Within HSE06+rVV10 on r²SCAN+rVV10 geometries, one Zr atom on free-standing monolayer h-BN with a four-atom hole (one N and its three neighbours) whose 6 rim atoms each carry one H (remark: not checked against measurements; assumes that the spin changes freely) is found to have a through-plane migration barrier across the sheet from the landing site of 1.12 eV. Sc adatom on free-standing O-doped 1H-WSe<sub>2</sub> monolayer (one upper-face Se replaced by O) was studied in rev-vdW-DF2 on r²SCAN+rVV10 geometries (remark: not checked against measurements), where its energy barrier for penetration through the sheet from above, measured from the landing site equals 3.08 eV and its through-layer migration barrier for an atom landing on the lower face, relative to its landing site equals 1.55 eV. Cd adatom on a free-standing 1H-MoTe<sub>2</sub> monolayer with a V_Te2 column vacancy (top and bottom Te of the same column missing) was studied in RPBE on r²SCAN+rVV10 geometries (remark: not checked against measurements; may not be converged; a trap on the path costs more to leave), where its through-plane migration barrier across the sheet from the landing site equals 0.85 eV. Within rev-vdW-DF2 on r²SCAN+rVV10 geometries, Ga adatom on free-standing O-doped 1H-WS<sub>2</sub> monolayer (one upper-face S replaced by O) (remark: not checked against measurements) is found to have an energy barrier for penetration through the sheet from above, measured from the landing site of 5.97 eV and a through-layer migration barrier for an atom landing on the lower face, relative to its landing site of 5.62 eV.